Calculated properties

crystal; space group; theory; largest site-resolved magnetic moment [Bohr magnetons]; μ_0M_s [T]; FM stabilisation energy against the most favourable competing order [meV per magnetic atom]; observed
Eu2MgWO6; No. 14; DFT-PBE; 6.51; 0.00; -4; -
MnSO4; No. 82; r2SCAN+U; 4.12; 0.00; -3; MnSO4 (orthorhombic, Cmcm): ordered moment 4.8 μB (for Mn, 4.2 K)